{"compound": "monoclinic C2OTa3(20-1)", "space_group": "C2/m", "method": "DFT-r2SCAN", "surface formation energy [J/m^2]": 1.71}
{"compound": "CaBe2Te3", "space_group": "Imm2", "system": "(110) surface", "method": "DFT-r2SCAN", "surface formation energy [J/m^2]": 0.29}
{"compound": "MgSc2O4", "space_group": "Cmce", "system": "(111) surface", "method": "DFT-r2SCAN", "remark": "perhaps lowered by a distortion", "surface formation energy [J/m^2]": 1.04}
{"compound": "monoclinic AsIn3SSe2(20-1)", "space_group": "Cm", "method": "r2SCAN+rVV10", "surface formation energy [J/m^2]": 0.47}
{"compound": "hexagonal CSbZr2(10-11)", "space_group": "P6_3/mmc", "method": "DFT-r2SCAN", "surface formation energy [J/m^2]": 1.48}
{"compound": "tetragonal copper zinc aluminum sulfide (CuZn2AlS4)", "space_group": "I-42m", "system": "(101) facet", "method": "DFT-r2SCAN", "surface formation energy [J/m^2]": 0.64}
{"compound": "hexagonal erbium iron boride (ErFe4B)", "space_group": "P6/mmm", "system": "(0001) facet", "method": "DFT-r2SCAN", "surface formation energy [J/m^2]": 2.44}
{"compound": "tetragonal AlBiCl4Te(101)", "space_group": "I-4", "method": "r2SCAN+rVV10", "surface formation energy [J/m^2]": 0.18}
{"compound": "CaZn3O4", "space_group": "Cm", "system": "(10-1) surface", "method": "DFT-r2SCAN", "surface formation energy [J/m^2]": 0.92}
{"compound": "cubic tin sulfide (SnS2)", "space_group": "Fd-3m", "system": "(111) facet", "method": "DFT-r2SCAN", "surface formation energy [J/m^2]": 0.39}
{"compound": "N2O", "space_group": "Pnma", "system": "(201) surface", "method": "r2SCAN+rVV10", "surface formation energy [J/m^2]": 0.09}
{"compound": "YAlO3", "space_group": "Pnma", "system": "(121) surface", "method": "DFT-r2SCAN", "surface formation energy [J/m^2]": 1.66}
{"compound": "rhombohedral As4HgIn4Se(0001)", "space_group": "R3m", "method": "r2SCAN+rVV10", "surface formation energy [J/m^2]": 0.66}
{"compound": "orthorhombic zirconium copper oxide (Zr4CuO2)", "space_group": "Cmcm", "system": "(001) facet", "method": "DFT-r2SCAN", "surface formation energy [J/m^2]": 1.60}
{"compound": "ZrMnSi2", "space_group": "Immm", "system": "(100) surface", "method": "DFT-r2SCAN", "surface formation energy [J/m^2]": 1.82}
{"compound": "tetragonal Se4SiZn2(112)", "space_group": "I-4", "method": "r2SCAN+rVV10", "surface formation energy [J/m^2]": 0.68}
{"compound": "Sr2Au3Bi", "space_group": "Pmmn", "system": "(121) surface", "method": "DFT-r2SCAN", "surface formation energy [J/m^2]": 0.56}
{"compound": "orthorhombic BaGeSe4Zn(100)", "space_group": "Ama2", "method": "DFT-r2SCAN", "surface formation energy [J/m^2]": 0.43}
{"compound": "orthorhombic yttrium copper silicide (YCu4Si2)", "space_group": "Cmmm", "system": "(131) facet", "method": "DFT-r2SCAN", "surface formation energy [J/m^2]": 1.49}
{"compound": "orthorhombic zirconium palladium phosphide (Zr2Pd3P3)", "space_group": "Pnma", "system": "(100) facet", "method": "DFT-r2SCAN", "surface formation energy [J/m^2]": 1.18}
{"compound": "cubic AlPt3(211)", "method": "DFT-r2SCAN", "surface formation energy [J/m^2]": 2.02}
{"compound": "Rb2S", "space_group": "Pnma", "system": "(011) surface", "method": "r2SCAN+rVV10", "surface formation energy [J/m^2]": 0.32}
{"compound": "cubic BaGdKO6W(100)", "space_group": "F-43m", "method": "DFT-r2SCAN", "surface formation energy [J/m^2]": 1.08}
{"compound": "tetragonal NiO6Sb2(101)", "space_group": "P4_2/mnm", "method": "DFT-r2SCAN", "surface formation energy [J/m^2]": 1.58}
{"compound": "β-NNb2(10-10)", "space_group": "P-31m", "method": "DFT-PBEsol", "surface formation energy [J/m^2]": 3.05}
{"compound": "orthorhombic BCTa2(010)", "space_group": "Cmcm", "method": "DFT-r2SCAN", "surface formation energy [J/m^2]": 2.01}
{"compound": "orthorhombic rubidium lutetium cadmium telluride (RbLuCdTe3)", "space_group": "Cmcm", "system": "(130) facet", "method": "r2SCAN+rVV10", "surface formation energy [J/m^2]": 0.41}
{"compound": "cubic rubidium bismuth oxide (Rb3BiO3)", "space_group": "P2_13", "system": "(100) facet", "method": "DFT-r2SCAN", "surface formation energy [J/m^2]": 0.32}
{"compound": "trigonal barium manganese arsenide (BaMn2As2)", "space_group": "P-3m1", "system": "(10-12) facet", "method": "DFT-r2SCAN", "remark": "may be polar", "surface formation energy [J/m^2]": 0.83}
{"compound": "trigonal Al2Ga3Nd3O14Sn(20-21)", "space_group": "P321", "method": "DFT-r2SCAN", "surface formation energy [J/m^2]": 1.40}
{"compound": "orthorhombic intermetallic Mg2CdIn5(001)", "space_group": "Pbam", "method": "DFT-r2SCAN", "surface formation energy [J/m^2]": 0.53}
{"compound": "cubic indium telluride (In7Te)", "space_group": "Fm-3m", "system": "(331) facet", "method": "r2SCAN+rVV10", "surface formation energy [J/m^2]": 0.39}